Computed values

Task: estimate the r2SCAN meta-GGA result for TiTa3N6 (F222).
Answer: formation energy -1.3 eV per atom

Task: estimate the r2SCAN meta-GGA result for CMo2Nb3 (P2_1/m).
Answer: formation energy -0.3 eV per atom

Task: estimate the r2SCAN meta-GGA result for Zn2OS (I-42d).
Answer: bulk modulus 108 GPa

Task: estimate the r2SCAN meta-GGA result for BFeMn (P4/mbm).
Answer: magnetic moment 1.7 μB per atom